Calculated properties

According to r2SCAN+rVV10, the ligand transfer F* + AlCl(CH3)2 → Cl* + AlF(CH3)2, which hands Cl to a top Al atom (originally bonded to 5 F) on a-AlF3 (1.39 nm² surface cell) (remark: one site of one small amorphous model) has a Bader charge of the reacting F at the TS of -0.92 e and a Bader charge of the reacting Cl at the TS of -0.82 e.

According to r2SCAN+rVV10, the etch step *MoOF + *F → MoOF2(g) (the Mo is an adatom, and takes F from the terrace) on Mo(110) with 0.9 F per nm² on its terrace (1.12 nm² cell) has a Bader charge of the reacting F at the TS of -0.73 e.